{"compound": "tetragonal Co3 Mn2 Ni3", "space_group": "P4mm, #99", "system": "Cu_Co center (next to 4 Co, 4 Mn and 4 Ni), 16.7% Cu", "method": "HSE12s", "remark": "doubtful: the cell isn't fully relaxed", "DOS within ~0.4 eV of E_F [states/eV per atom]": 0.289, "spin polarization P close to the Fermi level [%]": -25.26, "total spin moment per cell [μB]": 32.78, "largest on-site spin moment [μB]": 4.343}
{"compound": "monoclinic Al1 In4 P2 Sb3(010) surface", "space_group": "Cm, #8", "system": "6.5 Å film", "method": "HSE06", "electron affinity χ [eV]": 4.4}
{"compound": "hexagonal C1 S1 Sc1 Y1(11-20) surface", "space_group": "P63mc, #186", "system": "8.9 Å film", "method": "r2SCAN+SOC", "IP [eV]": 3.9}
{"compound": "CuSbTe", "space_group": "P213", "method": "LDA", "DOS within ~0.4 eV of E_F [states/eV per atom]": 0.500}
{"compound": "Ti2ZnN", "space_group": "P63/mmc", "system": "Pb substituting for Ti, 1 in 16", "method": "r2SCAN+rVV10", "DOS within ~0.4 eV of E_F [states/eV per atom]": 0.455}
{"compound": "MgYAu2Zn2", "space_group": "P-3m1", "system": "(11-20) surface, 4.4 Å film", "method": "HSEsol", "DOS within ~0.2 eV of E_F [states/eV per atom]": 0.568}
{"compound": "ordered Hg0.75Zn0.25S", "system": "(010) slab, about 8 Å thick (on the ordered crystal's own axes)", "method": "BEEF-vdW", "calculated electronic band gap [eV]": 1.1}
{"compound": "Hf3Ru2Ir", "space_group": "P4/mmm", "system": "neutral Ru-on-Ir antisite, 24-atom cell", "method": "AM05", "DOS within ~0.4 eV of E_F [states/eV per atom]": 0.531}
{"compound": "tetragonal Ge1 In2 S1 Te2", "space_group": "I4mm, #107", "method": "r²SCAN", "lattice parameter a [Å]": 4.248, "c lattice constant [Å]": 17.87, "ρ [g cm⁻³]": 6.072, "mean NN distance [Å]": 2.790, "separation of the closest pair of atoms [Å]": 2.503}
{"compound": "trigonal Mn8 Nb3 Si1", "space_group": "P3m1, #156", "method": "optPBE-vdW", "remark": "doubtful", "DOS within ~0.4 eV of E_F [states/eV per atom]": 1.343, "spin polarization P close to the Fermi level [%]": 4.00, "largest on-site spin moment [μB]": 1.181}
{"compound": "Hf3Co4Si4", "space_group": "Immm", "system": "neutral Co-on-Hf antisite (6-fold site), 33-atom cell", "method": "PBEsol", "mean outward relaxation of the nearest neighbours around the defect [Å]": -0.112, "maximum change in position of a host atom [Å]": 0.174}
{"compound": "monoclinic Nb2 Pd1 S6", "space_group": "C2/m, #12", "system": "Cl_S center (site 1 of 3), 8.33% Cl", "method": "r2SCAN+D3(BJ)", "lattice parameter a [Å]": 11.87, "b lattice parameter [Å]": 3.286, "c lattice constant [Å]": 9.898, "average bond length at the dopant site (3 nearest neighbors) [Å]": 2.540, "ΔV_atom/V_atom [%]": 0.643}